Calculated properties

## AlGaN with 85% Al content doped with 10^18 cm⁻³ of silicon and grown at 1050 °C under Δμ(N) = −0.3 eV
r2SCAN (Freysoldt) results
log10 electron carrier concentration (cm^-3): 16.49
donor supersaturation: 0.208 eV